Computed values

YN (P63/mmc), +4.5% shear strain between [1-100] and [11-20]
functional: evGW0@r2SCAN
theoretical band gap: 1.7 eV
measured: unstrained YN (Fm-3m): band gap 1.5 eV

VTaGe$_{4}$ (C2/m)
functional: optB88-vdW
density of states within about 0.2 eV of the Fermi level: 0.404 states/eV per atom

TiGeO4 (I41/a)
functional: HSE06+BSE
binding energy of the lowest direct exciton: 0.429 eV
energy of the lowest bright exciton: 3.891 eV
refractive index at 589 nm with excitons: 2.497

NaTlI$_{2}$ (R3m)
functional: r2SCAN+SOC
hole mass (harmonic mean over directions): 0.852 m_e